Calculations on TaVN2(11-20) surface (No. 187) (4.3 Å film) with DFT (PBE) yield an electronic DOS in a window of about ±0.2 eV centered on the Fermi energy of 1.028 states/eV per atom.

With PET-OMAD-S (machine-learned potential), we obtain for W3Mo3B2P2 (No. 38) a formation enthalpy of -0.30 eV per atom.

With revPBE+D3(BJ), we obtain for LiSbSe2 (No. 129) a calculated band gap E_g of 0.00 eV.

Calculations on ordered In0.5Ga0.5S (No. 160) with rev-vdW-DF2 yield a formation enthalpy of -0.64 eV per atom.